First-principles data

## gas-phase ligand exchange Co(Me-amd)2 + BH3 → CoH(Me-amd) + BH2N(C(CH3)(NCH3))(CH3), Me-amd: N,N'-dimethylacetamidinate
ωB97X-D3(BJ) results
R_Co–N (reacting bond in reactant 1): 2.03 Å
MBO(Co–N) for the reacting bond in the first reactant: 1.08
first reactant's Hirshfeld charge on cobalt: 0.37 e
B–H bond length (reacting bond, second reactant): 1.20 Å
B–H Mayer bond order in the second reactant (reacting bond): 0.98
boron partial charge in reactant 2 (Hirshfeld scheme): 0.18 e

## the gas-phase silylation Co(Me-amd)2 + SiH4 → Co(Me-amd)(SiH3) + HMe-amd, HMe-amd: N,N'-dimethylacetamidine, Me-amd: N,N'-dimethylacetamidinate
ωB97X-D3(BJ) results
R_Co–N (reacting bond in reactant 1): 2.03 Å
MBO(Co–N) for the reacting bond in the first reactant: 1.08
first reactant's Hirshfeld charge on cobalt: 0.37 e
H–Si bond length (reacting bond, second reactant): 1.48 Å
H–Si Mayer bond order in the second reactant (reacting bond): 0.96